DFT results

| compound | space group | functional | result |
|---|---|---|---|
| Ca3Pd2P3 | Cmcm | r2SCAN | number of electrons in occupied 4d states per Pd atom 9.4; palladium 4d band centre (filled states only, Fermi level at zero) -3.35 eV; number of electrons in occupied 3p states per P atom 4.3; phosphorus 3p band centre (filled states only, Fermi level at zero) -3.14 eV |
| Ge2OF4 | No. 9 | r2SCAN+rVV10 | number of electrons in occupied 4s states per Ge atom 1.1; occupied Ge 4s band center relative to the valence band maximum -4.69 eV; number of electrons in occupied 4p states per Ge atom 0.9; occupied Ge 4p band center relative to the valence band maximum -3.88 eV; number of electrons in occupied 2p states per O atom 5.0; occupied O 2p band center relative to the valence band maximum -2.70 eV |
| Co5NiPt6 | No. 71 | r2SCAN | number of electrons in occupied 3d states per Co atom 7.6; cobalt 3d band centre (filled states only, Fermi level at zero) -2.79 eV; number of electrons in occupied 3d states per Ni atom 8.7; nickel 3d band centre (filled states only, Fermi level at zero) -2.15 eV; number of electrons in occupied 5d states per Pt atom 9.0; platinum 5d band centre (filled states only, Fermi level at zero) -3.79 eV |
| Li2Mg2NiIrSn2 | No. 115 | r2SCAN | number of electrons in occupied 3d states per Ni atom 9.0; nickel 3d band centre (filled states only, Fermi level at zero) -1.61 eV; number of electrons in occupied 5d states per Ir atom 8.5; iridium 5d band centre (filled states only, Fermi level at zero) -2.50 eV; number of electrons in occupied 5s states per Sn atom 1.5; tin 5s band centre (filled states only, Fermi level at zero) -8.13 eV |
| Mn4Ni15Ga | P4/mmm | r2SCAN | number of electrons in occupied 3d states per Mn atom 5.7; manganese 3d band centre (filled states only, Fermi level at zero) -2.52 eV; number of electrons in occupied 3d states per Ni atom 8.8; nickel 3d band centre (filled states only, Fermi level at zero) -2.08 eV; number of electrons in occupied 4s states per Ga atom 1.3; gallium 4s band centre (filled states only, Fermi level at zero) -7.55 eV |
| Ca2CuRhN2 | No. 47 | r2SCAN | number of electrons in occupied 3d states per Cu atom 9.5; copper 3d band centre (filled states only, Fermi level at zero) -2.95 eV; number of electrons in occupied 4d states per Rh atom 8.0; rhodium 4d band centre (filled states only, Fermi level at zero) -2.49 eV; number of electrons in occupied 2p states per N atom 4.5; nitrogen 2p band centre (filled states only, Fermi level at zero) -3.68 eV |
| Sc6Si2SbSe3 | No. 12 | r2SCAN | number of electrons in occupied 5p states per Sb atom 4.0; antimony 5p band centre (filled states only, Fermi level at zero) -2.85 eV; number of electrons in occupied 4p states per Se atom 4.8; selenium 4p band centre (filled states only, Fermi level at zero) -4.50 eV |
| C6H10Cl4CuN8 | No. 14 | r2SCAN+rVV10 | number of electrons in occupied 1s states per H atom 0.7; occupied H 1s band center relative to the valence band maximum -6.36 eV; number of electrons in occupied 3p states per Cl atom 5.4; occupied Cl 3p band center relative to the valence band maximum -2.34 eV |
| SrPdGe | No. 198 | r2SCAN | number of electrons in occupied 4d states per Pd atom 9.4; palladium 4d band centre (filled states only, Fermi level at zero) -3.49 eV; number of electrons in occupied 4s states per Ge atom 1.6; germanium 4s band centre (filled states only, Fermi level at zero) -8.61 eV; number of electrons in occupied 4p states per Ge atom 3.3; germanium 4p band centre (filled states only, Fermi level at zero) -2.47 eV |
| La12Co5Sn | No. 71 | r2SCAN | number of electrons in occupied 5s states per Sn atom 1.4; tin 5s band centre (filled states only, Fermi level at zero) -7.24 eV; number of electrons in occupied 5p states per Sn atom 3.0; tin 5p band centre (filled states only, Fermi level at zero) -1.89 eV |
| CaCu2Sn | No. 194 | r2SCAN | number of electrons in occupied 3d states per Cu atom 9.8; copper 3d band centre (filled states only, Fermi level at zero) -3.30 eV; number of electrons in occupied 5s states per Sn atom 1.5; tin 5s band centre (filled states only, Fermi level at zero) -8.07 eV; number of electrons in occupied 5p states per Sn atom 3.9; tin 5p band centre (filled states only, Fermi level at zero) -2.93 eV |
| ZrTa4Mo5 | No. 123 | r2SCAN | number of electrons in occupied 4d states per Zr atom 3.1; zirconium 4d band centre (filled states only, Fermi level at zero) -1.62 eV; number of electrons in occupied 5d states per Ta atom 3.9; tantalum 5d band centre (filled states only, Fermi level at zero) -2.03 eV; number of electrons in occupied 4d states per Mo atom 5.3; molybdenum 4d band centre (filled states only, Fermi level at zero) -1.86 eV |
| Mn2Ni3Ga | No. 164 | r2SCAN | number of electrons in occupied 3d states per Mn atom 5.6; manganese 3d band centre (filled states only, Fermi level at zero) -3.04 eV; number of electrons in occupied 3d states per Ni atom 8.8; nickel 3d band centre (filled states only, Fermi level at zero) -2.63 eV; number of electrons in occupied 4s states per Ga atom 1.3; gallium 4s band centre (filled states only, Fermi level at zero) -7.80 eV |
| La3SnO | C2/m | r2SCAN+rVV10 | number of electrons in occupied 5d states per La atom 1.9; lanthanum 5d band centre (filled states only, Fermi level at zero) -1.84 eV; number of electrons in occupied 4f states per La atom 0.1; lanthanum 4f band centre (filled states only, Fermi level at zero) -2.30 eV; number of electrons in occupied 5s states per Sn atom 1.4; tin 5s band centre (filled states only, Fermi level at zero) -7.05 eV |
| FeO(O2)(SO4) | No. 2 | r2SCAN+rVV10 | number of electrons in occupied 3d states per Fe atom 5.8; iron 3d band centre (filled states only, Fermi level at zero) -4.53 eV; number of electrons in occupied 3p states per S atom 1.2; sulfur 3p band centre (filled states only, Fermi level at zero) -7.12 eV; number of electrons in occupied 2p states per O atom 4.5; oxygen 2p band centre (filled states only, Fermi level at zero) -4.17 eV |
| ScPd6Ge | No. 38 | r2SCAN | number of electrons in occupied 3d states per Sc atom 1.7; scandium 3d band centre (filled states only, Fermi level at zero) -2.98 eV; number of electrons in occupied 4d states per Pd atom 9.3; palladium 4d band centre (filled states only, Fermi level at zero) -2.97 eV; number of electrons in occupied 4s states per Ge atom 1.4; germanium 4s band centre (filled states only, Fermi level at zero) -9.18 eV |
| K2CaCd2O4 | No. 12 | r2SCAN | number of electrons in occupied 3p states per K atom 6.0; occupied K 3p band center relative to the valence band maximum -12.30 eV; number of electrons in occupied 4d states per Cd atom 9.9; occupied Cd 4d band center relative to the valence band maximum -6.92 eV; number of electrons in occupied 2p states per O atom 5.3; occupied O 2p band center relative to the valence band maximum -1.24 eV |
| Ce3Ni2B2N3 | No. 139 | r2SCAN | number of electrons in occupied 2p states per B atom 2.2; boron 2p band centre (filled states only, Fermi level at zero) -4.24 eV; number of electrons in occupied 2p states per N atom 3.8; nitrogen 2p band centre (filled states only, Fermi level at zero) -3.87 eV |
| ScFe5Al7 | No. 44 | r2SCAN | number of electrons in occupied 3d states per Sc atom 2.0; scandium 3d band centre (filled states only, Fermi level at zero) -1.93 eV; number of electrons in occupied 3d states per Fe atom 6.9; iron 3d band centre (filled states only, Fermi level at zero) -2.46 eV; number of electrons in occupied 3p states per Al atom 2.4; aluminum 3p band centre (filled states only, Fermi level at zero) -3.73 eV |
| InPuSn2Br8 | No. 2 | r2SCAN+U | number of electrons in occupied 5s states per Sn atom 1.9; occupied Sn 5s band center relative to the valence band maximum -5.43 eV; number of electrons in occupied 5p states per Sn atom 1.4; number of electrons in occupied 4p states per Br atom 5.3; occupied Br 4p band center relative to the valence band maximum -2.55 eV |
| Sr2Ag3AuSb4 | No. 115 | r2SCAN+rVV10 | number of electrons in occupied 5p states per Sb atom 4.0; antimony 5p band centre (filled states only, Fermi level at zero) -3.10 eV |
| LaNiCuGaSn | No. 129 | r2SCAN | number of electrons in occupied 5d states per La atom 2.2; lanthanum 5d band centre (filled states only, Fermi level at zero) -2.38 eV; number of electrons in occupied 4f states per La atom 0.2; lanthanum 4f band centre (filled states only, Fermi level at zero) -1.64 eV; number of electrons in occupied 3d states per Ni atom 8.9; nickel 3d band centre (filled states only, Fermi level at zero) -1.77 eV |
| BiCr2SbO8 | No. 65 | r2SCAN+U | number of electrons in occupied 6s states per Bi atom 1.0; occupied Bi 6s band center relative to the valence band maximum -10.02 eV; number of electrons in occupied 6p states per Bi atom 1.1; occupied Bi 6p band center relative to the valence band maximum -5.29 eV; number of electrons in occupied 3d states per Cr atom 4.0; occupied Cr 3d band center relative to the valence band maximum -2.28 eV |
| BaAuAl2Sn | No. 107 | r2SCAN | number of electrons in occupied 5p states per Ba atom 6.0; barium 5p band centre (filled states only, Fermi level at zero) -13.60 eV; number of electrons in occupied 5d states per Au atom 9.6; gold 5d band centre (filled states only, Fermi level at zero) -5.43 eV; number of electrons in occupied 3p states per Al atom 2.3; aluminum 3p band centre (filled states only, Fermi level at zero) -3.32 eV |